Computed values

With r2SCAN meta-GGA, we obtain for tetragonal YZn$_2$Si$_2$ (I4/mmm, No. 139) a d$_{NN}$(Si–Si) of 2.36 Å, a distance between the nearest zinc and silicon atoms of 2.51 Å and a distance between the nearest yttrium and silicon atoms of 3.07 Å.
With r2SCAN meta-GGA, we obtain for hexagonal PbNbS$_2$ (P6$_3$/mmc, No. 194) a B$_0$ of 76 GPa.
Calculations on monoclinic Na$_6$CdSi$_2$ (C2/m, No. 12) with r2SCAN shifted to the HSE06 gap yield a n(589 nm) at 34° from c of 3.03, a 589 nm refractive index along an indicatrix axis inclined at 24° to a of 2.71 and an index of refraction for b-polarized light (589 nm) of 2.93.
Calculations on tetragonal TiTaNb$_2$ (P4/mmm, No. 123) with r2SCAN meta-GGA yield an elastic tensor component C$_{11}$ of 188 GPa, an elastic tensor component C$_{12}$ of 125 GPa, an elastic tensor component C$_{13}$ of 125 GPa, an elastic tensor component C$_{33}$ of 200 GPa, an elastic tensor component C$_{44}$ of 26.6 GPa and an elastic tensor component C$_{66}$ of 35.9 GPa.
Calculations on cubic BaPd$_4$F$_{12}$ (Im$\bar{3}$m, No. 229) with r2SCAN meta-GGA yield an unscreened free-carrier plasma energy ħω_p of 2.25 eV, an energy of the lowest plasmon mode of 2.82 eV, an above-plasmon transparency window width of 2.66 eV, an α$_s$ (opaque sample) of 59 %, a daylight transmission at 10 nm thickness of 58 % and an average interband ε₂ between 800 and 2500 nm of 6.7.
With r2SCAN meta-GGA, we obtain for tetragonal Zr$_3$Mn$_2$Ga (P4/mmm, No. 123) a highest spin moment in any atom-centred sphere of 3.67 Bohr magnetons.
Calculations on Zr4FeAg (P4/mcc) with r2SCAN meta-GGA yield an electric field gradient (EFG) V$_{zz}$ at silver nuclei of -2.28 ×10²¹ V/m² and an electric field gradient asymmetry η at the silver nucleus of 0.00.
With r2SCAN meta-GGA, we obtain for orthorhombic LaCuZn (Pnma, No. 62) an enthalpy of formation of -0.29 eV per atom.